Computed values

hydroxylated m-HfO2(-111) (2.3 terminal OH/nm², 2.3 bridging OH/nm²), reaction O-H* + Ru(EtCp)2 → O-Ru(EtCp)* + EtCpH (Ru(EtCp)2 = bis(ethylcyclopentadienyl)ruthenium) at a full inhibitor layer of (dimethylamino)trimethylsilane (bound by SiMe3(NMe2) + H* → SiC3H9* + C2H7N; 3.1 per nm²), less one molecule per cell,, 1.31 nm² cell, gas at 10 Pa
functional: transition-state theory on r²SCAN+rVV10
remark: not checked against measurements; the reference layer relaxed to a lower form; with estimated vibrations
log10 of the net rate per site in s⁻¹, ignoring competing reactions (150 °C): -21.2
log10 of the net rate per site in s⁻¹, ignoring competing reactions (250 °C): -17.4
log10 of the net rate per site in s⁻¹, ignoring competing reactions (350 °C): -14.8

α-cristobalite SiO2(101) with 4.9 Cl per nm², reaction Cl* + Hf(NEtMe)4 → NEtMe* + HfCl(NEtMe)3 (Hf(NEtMe)4 = tetrakis(ethylmethylamido)hafnium), 1.63 nm² cell, gas at 10 Pa
functional: transition-state theory on HSE06-D3(BJ)//r²SCAN+rVV10
remark: r2SCAN+rVV10 missed its lab check on sticking probabilities; a lower path may exist
Arrhenius activation energy of the reaction from the adsorbed state (250 °C): 1.03 eV
log10 of the rate constant of the reaction from the adsorbed state in s⁻¹ (250 °C): 1.0
log10 of the reverse rate constant in s⁻¹ (250 °C): 8.1
log10 of the reaction probability per collision (250 °C): -11.5